compound  space group  functional  remark  average volume per atom [Å³/atom]
BaO3  Aea2, no. 41  LDA  -  15.7
CoNbPb  F-43m, no. 216  HSE06  -  17.8
Sr2Ag  C2/m  r2SCAN  -  39.9
Co3Cr2Ni3  Fmmm, no. 69  PBEsol  doubtful  10.5